Calculated properties

lithium fluorosulfate (C2/m, no. 12)
functional: BSE on r2SCAN
fluorine K-edge XANES linear dichroic signal: 9.57 Mb
BSE core-exciton binding energy of the first F K-edge peak: 5.2 eV

PdRb₂F₆ (Fm-3m, no. 225)
functional: BSE on r2SCAN
fluorine K-edge XANES linear dichroic signal: 0.00 Mb
BSE core-exciton binding energy of the first F K-edge peak: 4.7 eV

RbSeO₂F (Pnma, no. 62)
functional: BSE on r2SCAN
fluorine K-edge XANES linear dichroic signal: 5.11 Mb
BSE core-exciton binding energy of the first F K-edge peak: 3.1 eV